Calculated properties

Formula	System	Functional	Remark	Result
the aqueous oxidation of the Si-Si bond of Si(OH)-Si at a corner of a ten-atom cage cut from silicon and capped with H, as on a (111) face (a cluster model of silicon) by H2O2 with NH3	3 further explicit waters, etchant at 1 mol/L, its parts already together, multistep oxidation	ωB97M-V/SMD//B3LYP-D4	this method missed its lab check; no saddle was found, so a constrained structure stands in for it	Gibbs energy of the third transition state relative to the separated reactants (Si-O forms, O-O breaks and H transfer, 25 °C) 59.3 kJ/mol
Si–Si oxidation by HO2⁻(aq) in silicon modeled as the SiF3-SiH3 cluster	stepwise oxidative pathway, 1 M etchant, 3 added explicit waters	PBE0-D3(BJ)/SMD//B3LYP-D4	this method missed its lab check; in ωB97M-V/SMD it lies below a neighboring minimum, so is no barrier from that side	Gibbs energy of the third transition state relative to the separated reactants (Si-O breaks, 25 °C) -26.7 kJ/mol
H3PO4-mediated hydrolytic scission of the Si–O bond in aqueous SiF3-OGa(OH)2(H2O) (a molecular model of gallium silicate)	explicit solvation by 3 further H2O, 1 mol dm⁻³ etchant, by an associative mechanism	ωB97M-V/C-PCM//B3LYP-D4	this method missed its lab check; the vibrations don't confirm a saddle; includes the metal's uptake of water; the metal may hold too few waters; forms with a further bridge, which can be much lower, were left out	Gibbs energy of the third transition state relative to the separated reactants (Si-O breaks and H transfer, 25 °C) 11.8 kJ/mol
the aqueous cleavage of the Si-H bond of SiH2(GeH3)-H (a cluster model of SiGe) by OH⁻ with N(CH3)4⁺	3 further explicit waters, etchant at 1 mol/L, its parts already together, associative path	LC-ωPBE-D3(BJ)/SMD//B3LYP-D4	this method missed its lab check; in ωB97M-V/SMD it lies below a neighboring minimum, so is no barrier from that side	Gibbs energy of the third transition state relative to the separated reactants (H transfer, 25 °C) 49.7 kJ/mol
wet-etch step in which H2SO4 in water breaks the Si-O bond of the SiO2 cluster model Si(OSiH3)2F-OSiH3	extra explicit H2O: 3, etchant: 1 mol/L, preassociated, mechanism: associative	ωB97M-V/SMD//B3LYP-D4	this method missed its lab check	Gibbs energy of the third transition state relative to the separated reactants (Si-O breaks, 25 °C) 73.2 kJ/mol
wet-etch step in which HF in water breaks the Ga-As bond of the GaAs cluster model Ga(OH)2(H2O)-AsH2	+1 explicit H₂O, etchant 1 mol/L, metal coordinates the incoming group first	r2SCAN-D4/SMD//B3LYP-D4	this method missed its lab check; in ωB97M-V/SMD it lies below a neighboring minimum, so is no barrier from that side; includes the metal's uptake of water; the metal may hold too few waters	Gibbs energy of the third transition state relative to the separated reactants (Ga-As breaks, 25 °C) -7.3 kJ/mol
aqueous cleavage of the Sn-O bond of Sn(OH)3-OGa(OH)2(H2O) (a cluster model of an oxide of In, Ga, Zn or Sn, such as IGZO or ITO) by oxalic acid	microsolvated by 3 extra waters, 1 mol/L etchant, metal binds the entering ligand first	ωB97M-V/C-PCM//B3LYP-D4	this method missed its lab check; no saddle was found, so a constrained structure stands in for it; includes the metal's uptake of water; the metal may hold too few waters; forms with a further bridge, which can be much lower, were left out	Gibbs energy of the third transition state relative to the separated reactants (Sn-O breaks, 25 °C) -83.0 kJ/mol
breaking of the Si–O bond (Si(OH)2-O in ring Si(OH)2O(SiH2O)4, cluster model of SiO2) by H3PO4 and H3O⁺ in aqueous solution	extra explicit H2O: 3, etchant: 1 mol/L, preassociated, mechanism: associative	r2SCAN-D4/SMD//B3LYP-D4	this method missed its lab check; in ωB97M-V/SMD it lies below a neighboring minimum, so is no barrier from that side; the vibrations don't confirm a saddle	Gibbs energy of the third transition state relative to the separated reactants (Si-O breaks, 25 °C) 62.9 kJ/mol